First-principles data

| crystal | symmetry | system | functional | VBM depth below vacuum [eV] |
|---|---|---|---|---|
| Cs5CuBi2 | R-3m | (11-20) surface, 16.1 Å film | HSE | 2.35 |
| BaAuSbTe3(010) surface | P21/m, No. 11 | 4.4 Å film | GGA-PBEsol | 4.51 |
| FeSeS(001) surface | P213, No. 198 | 13.8 Å film | r²SCAN | 5.16 |
| Ca-Rh-Bi compound CaRhBi | Pnma, No. 62 | (100) surface plane, 3.6 Å film | r²SCAN | 3.53 |